Formula	Space group	Case	Theory	Remark	Result
TiCoSi	Pnma	on the lattice of VCoSi	LAK	doubtful: the average over energy may be far from the value at the Fermi level itself, and can even change the other way	density of electronic states g(E) within roughly 0.4 eV on either side of the Fermi level 0.659 states/eV per atom
intermetallic Pt2MnGa	Fm-3m, #225	at the lattice parameters of Co2MnGa	CHGNet 0.3.0 (machine-learned potential)	-	c11 476.4 GPa; c12 605.0 GPa; c44 206.0 GPa
TaNb2C3	C2/c	-	PW91	-	density of electronic states g(E) within roughly 0.4 eV on either side of the Fermi level 0.359 states/eV per atom
CuGe2Pb3O6	P4mm, #99	-	rSCAN	-	largest local magnetic moment (spin contribution) 0.089 μ_B
intermetallic BeAl	P-6m2, #187	6 GPa	GGA-PBE	-	density of electronic states g(E) within roughly 0.2 eV on either side of the Fermi level 0.389 states/eV per atom; average Fermi velocity 11.49 10⁵ m/s
KSbS2	C2/c, #15	[001]–[010] shear strain: +1.12%	r2SCAN meta-GGA	-	hole conductivity effective mass (directional harmonic mean) 0.893 m_e; E(ε) − E(0) 0.064 meV/atom; stress in shear 0.061 GPa
Ni2AlAs	Pmn21	+1.6% biaxial strain in the (001) plane	GGA-PBE	-	V/N 13.7 Å3/atom
tantalum molybdenum carbide (TaMoC2)	C2/m, #12	-	r2SCAN meta-GGA	-	density 11.52 g/cm^3; average nearest-neighbor distance 2.147 Å; cell length a 10.41 Å; cell parameter along the b axis 3.118 Å; cell parameter along the c axis 8.831 Å; interaxial angle β in the conventional cell 114.7 deg
ordered Si0.5Ge2.5Sb4	Pm, #6	-	r2SCAN meta-GGA	-	V/N 33.6 Å3/atom
intermetallic Fe3Co2Ni	Cmmm, #65	-1.5% axial strain along [010] at fixed cross-section	MACE-MPA-0 (machine-learned potential)	doubtful: it relaxed to a cell whose proportions differ from the given one's by over 8%	E(ε) − E(0) 2.825 meV/atom; uniaxial normal stress (compression negative) -5.237 GPa
ordered Mg0.4Hg0.6Te	Imm2, #44	[100]–[010] shear strain: +0.75%	DFT-LDA	-	conduction-band effective mass 0.03 m_e
lanthanum iron aluminum oxide (La2FeAlO6)	P4/mmm, #123	6 GPa	RPBE	doubtful	largest local magnetic moment (spin contribution) 2.322 μ_B